{"compound": "H/Si(100)-(2×1) with H-Si-Si-H dimers", "system": "etch step (*Si)2(*SiH)Si(OCH3) + HF(g) → (*Si)2SiF(OCH3) + *SiH2 (HF breaking the Si-Si dimer bond), computational cell spanning 1.18 nm² in the surface plane", "method": "r²SCAN+rVV10", "Si-F distance at the transition state (a bond that the reaction forms) [Å]": 2.12, "Si-H distance at the transition state (a bond that the reaction forms) [Å]": 1.84, "scissile F–H bond length in the transition structure [Å]": 1.11, "TS bond distance of the Si–Si bond cleaved in the reaction [Å]": 3.09, "lower bound on the wavenumber of the unstable (imaginary) mode at the TS [cm^-1]": 603}